intermetallic MoFeIr$_2$ in P4/mmm / r2SCAN / volume per atom 13.5 A^3/atom
MnCoGe in P63/mmc, -2.25% uniaxial strain along [11-20], other dimensions held / PBEsol+DMFT / largest long-lived d-shell local moment in the paramagnetic state 2.645 Bohr magnetons / largest unscreened (instantaneous) d-shell local moment 3.016 Bohr magnetons
WAl5 in R32, +2% biaxial strain in the (10-10) plane / LDA+SOC / volume per atom 15.2 A^3/atom
L10 NiFe in P4/mmm / HSE06 / electronic DOS in a window of about ±0.2 eV centered on the Fermi energy 0.440 states/eV per atom / near-E$_F$ spin polarization -55.53 % / highest spin magnetic moment among all atomic sites 3.163 Bohr magnetons [measured: Fe0.5Ni0.5 (alloy, Fm-3m): ordered moment 2.6 μB (for Fe, neutron diffraction and magnetometry)]
cesium rhenium fluoride (CsReF$_6$) in R-3m / LDA+U / magnetization M 0.25 μB/atom
yttrium ruthenium aluminum phosphide (YRu$_3$AlP) in P-6m2 / PET-OMat-S (machine-learned potential) / compression modulus 164 GPa
I$_4$Si in I-42m / rev-vdW-DF2 / calculated minimum direct band gap 2.383 eV
HfSn2PtS8 in P3m1, +2.4% biaxial strain in the (0001) plane / r2SCAN+rVV10 / calculated energy gap 0.92 eV
ZnPbHg4S2Se4 in Cm / PET-OMat-S (machine-learned potential) / Hill shear modulus 10.66 GPa / VRH Young's modulus 29.46 GPa / Poisson's ratio ν$_H$ in the Hill approximation 0.382 / longitudinal wave speed c$_L$ in a polycrystal 2.857 km s⁻¹ / polycrystalline shear wave velocity 1.250 km s⁻¹ / θ$_D$ from the mean sound velocity 136.0 K
calcium indium aluminum selenide (CaInAlSe$_4$) in I-4 / HSE06 / formation energy from the elements -1.19 eV atom⁻¹
intermetallic TaIr in Cmcm / MACE-MPA-0 (machine-learned potential) (remark: without LO-TO splitting) / highest Γ-point phonon frequency 134 cm^-1
CoCu7 in P-6m2 / PBEsol / formation energy from the elements 0.10 eV atom⁻¹
scandium chromium germanide (ScCr$_2$Ge$_2$) in I4/mmm, biaxially strained by -1% in the (001) plane / PBEsol / calculated energy gap 0.00 eV
molybdenum rhenium selenide (MoReSe$_4$) in P-6m2 / r2SCAN / magnetization M 0.17 μB/atom
barium manganese nitride (Ba$_2$MnN$_3$) in P-1, fixed Ca$_2$MnN$_3$ cell / PBEsol+DMFT / largest long-lived d-shell local moment in the paramagnetic state 0.248 Bohr magnetons / largest unscreened (instantaneous) d-shell local moment 1.805 Bohr magnetons / quasiparticle mass enhancement 1.245
calcium magnesium molybdenum oxide (Ca$_2$MgMoO$_6$) in C2/m / PET-OMat-S (machine-learned potential) / volume per atom 11.9 A^3/atom
strontium calcium ruthenium oxide (Sr$_2$CaRuO$_6$) in I4/m, biaxially strained by -2.4% in the (001) plane / HSE06 / magnetization M 0.20 μB/atom
Sr3Sc2TiO9 in P-3m1 / r2SCAN / volume per atom 13.2 A^3/atom
zirconium sulfide (ZrS$_3$) in Cmcm, under 1.5 GPa pressure / rev-vdW-DF2 / volume per atom 20.4 A^3/atom
Ru4LiGaGe2 in P4/mmm / PET-OMat-S (machine-learned potential) (remark: without LO-TO splitting) / highest Γ-point phonon frequency 438 cm^-1
intermetallic Li$_8$Ag in I4/mmm / PBEsol / R at 589 nm 92.54 % / n at 589 nm 0.207 / optical constant k at λ = 589 nm 3.104 / n at 193 nm 0.535 / optical constant k at λ = 193 nm 0.963
B$_4$C$_4$La in P-6m2, biaxially strained by +2.4% in the (0001) plane / MS1 / volume per atom 13.6 A^3/atom
silver thallium manganese telluride (AgTlMnTe$_2$) in F222, under 1.5 GPa pressure / r2SCAN / highest spin magnetic moment among all atomic sites 4.245 Bohr magnetons
WGe2 in P6222 / HSE06 / Hill shear modulus 119.5 GPa / VRH Young's modulus 298.7 GPa / C$_{11}$ 347.1 GPa / C$_{12}$ 79.69 GPa / C$_{13}$ 140.8 GPa / C$_{33}$ 396.3 GPa